Simulation summary

the nitrogen impurity occupying the oxygen site at a head-to-tail 90° domain wall parallel to (101) in the tetragonal phase of PbTiO₃ (DW area 89 Å² per defect, defect charge state -1, frac. coords. (0, 0.5, 0.5) in the nonpolar parent cell) was studied in r²SCAN+rVV10 (remark: not checked against measurements; the periodic cell distorts the wall's potential step; uncorrected for its images' field, which can attract the wall), where its defect–wall interaction energy, with attraction counted as positive equals 0.120 eV and its absolute difference in defect energy between the two domains equals 0.045 eV.